{"compound": "RhIrS3", "space_group": "R-3", "system": "temperature: 600, bands: hse06, carriers: electrons, doping: 19", "method": "AMSET without the carriers' screening of phonons (r²SCAN's bands fitted to HSE06's, with spin-orbit coupling)", "rate at which polar phonons scatter electrons in the pure crystal at 600 K [per ps]": 12.0, "Seebeck coefficient with 10¹⁹ electrons per cm³ at 600 K by AMSET [μV/K]": -584}
{"compound": "Ca3Co4Ge4", "space_group": "I-43m", "system": "(110) surface", "method": "r2SCAN", "surface energy [J/m2]": 1.3}